Simulation summary

RPBE//rev-vdW-DF2 run on TiP (titanium(III) phosphide) [P63/mmc] (remark: not checked against measurements) finished: heat of formation at 298 K from solid titanium and black phosphorus, with harmonic phonons = -1.183 eV/atom
optB88-vdW//rev-vdW-DF2 run on dissociation of Mo(NH2)F4* into MoF4* and NH2* on Mo/N-terminated β-Mo2N(001) (remark: this method puts whole depositions too far uphill) finished: reaction energy relative to isolated adsorbed species, without coadsorbate interactions = 0.11 eV
r²SCAN+rVV10 on rescaled rev-vdW-DF2 geometries run on (111) face of aluminum with one germanium atom incorporated substitutionally in its first atomic layer (remark: the same calculation in rev-vdW-DF2 missed its lab check on pure metals) finished: Ge-for-Al substitution energy vs. solid germanium and aluminum = 0.21 eV, E_seg (vs. equivalent site 4.7 Å deep, negative when this site is preferred) = -0.34 eV
HSE06 ΔSCF on r²SCAN geometries run on amorphous 3:1:1 indium-gallium-zinc oxide, In atom (neighbours O at 2.12, 2.13, 2.14, 2.17, 2.28 and 2.32 Å; nearest metal In at 3.05 Å; 2.68 Å from the defect) at interstitial H (charge +1; as a hydroxyl; nearest metals In at 2.6 Å, Zn at 2.7 Å, In at 2.7 Å, Ga at 2.7 Å and In at 2.8 Å) (remark: not checked against measurements; a learned potential made the glass; without the cell's charged background, about 0.2 eV higher per unit of positive charge) finished: ΔBE(In 3d) relative to the In mean in the defect-free film = 0.27 eV